The (110) surface of anti-K2NiF4-type Ca4Sb2O (outermost layer a half-occupied layer of Ca, subsurface Ca2Sb2O, from the bulk band edges) was studied in r2SCAN+rVV10, where its ionization energy equals 2.66 eV.

The Te_Sb–Zn_Ga center in gallium antimonide was studied in r2SCAN, where its lowest energy found relative to the nearest pair (charge 0, 5.09 Å apart) equals 0.23 eV.

Within r2SCAN+rVV10 with HSE06 band edges, F on S's site in WS2 in P-6m2 (site 2h at 1/3 2/3 0.08) is found to have a unpaired electrons (charge +1) of 0.00, a unpaired electrons (charge 0) of 1 and a unpaired electrons (charge -1) of 0.00.

The P_Si defect in Bi2Si2O7 in C2/m (at the chemical potential limit most favorable to the defect) was studied in r2SCAN with HSE06 band edges (remark: further charges may be stable), where its formation energy with Fermi level at valence band top (charge +1) equals -1.98 eV, its formation energy with Fermi level at valence band top (charge 0) equals 0.76 eV and its formation energy with Fermi level at valence band top (charge -1) equals 5.18 eV.

The (102) surface of InSbSe3 in Pnma (outermost layer Se, subsurface InSbSe, from the bulk band edges) was studied in r2SCAN+rVV10, where its electron affinity equals 4.64 eV.

The (10-10) surface of HfCo6Ge6 in P6/mmm (outermost layer a half-occupied layer of Ge, subsurface HfCo2Ge2) was studied in r2SCAN, where its work function equals 4.65 eV.

The (10-2) surface of silver metaphosphate in P2_1/c (outermost layer O, subsurface O and AgO, from the bulk band edges) was studied in r2SCAN, where its ionization energy equals 6.89 eV.

Within r2SCAN+rVV10 with HSE06 band edges, Se on P's site in AgP15 in P-1 (site 2i at 0.37 0.55 0.63) is found to have a transition level above valence band (+1/0) of 1.11 eV, a transition level below conduction band (+1/0) of 0.54 eV, a transition level above valence band (0/-1) of 1.24 eV and a transition level below conduction band (0/-1) of 0.41 eV.

The (101) surface of Ba2RhPdIn6 in Immm (outermost layer 2 In, subsurface In) was studied in r2SCAN, where its work function equals 3.28 eV.

Mn migration by the interstitial mechanism in SrTiO3 in I4/mcm (tetragonal, charge +3, unpaired electrons: 4) was studied in r2SCAN, where its migration barrier (in all three dimensions) equals 1.47 eV.

The (001) surface of TaNb3Ru4 in P4/mmm (outermost layer Ru, subsurface Nb and, on the other side, outermost layer Nb, subsurface Ru and Ta) was studied in r2SCAN, where its mean surface energy equals 2.78 J/m² and its mean tensile surface stress averaged over directions equals 1.6 N/m.

The N_O–F_i center in IGZO in P2/m (ordered alloy) was studied in HSE06 (remark: N_O–F_i can rearrange into a lower defect), where its net spin moment (charge -1) equals 1 μB and its net spin moment (charge -2) equals 0 μB.